am-In2O3, O atom (bonded to 4 In at 2.08 to 2.38 Å), pristine, quenched model 5 by HSE06 on r2SCAN geometries (remark: such values missed their lab check; a learned potential made the glass) -> C_Q(¹⁷O) 1.94 MHz
fluorinated (-111) face of monoclinic-phase HfO2 carrying 18.3 fluorine atoms per square nanometer, intact adsorbed SiF4, θ = 0.76 nm⁻² by r2SCAN on r2SCAN+rVV10 geometries (remark: the surface is metastable, as it has a lower form) -> vacuum-level shift upon adsorption (vs. the adsorbate-free surface) -0.22 eV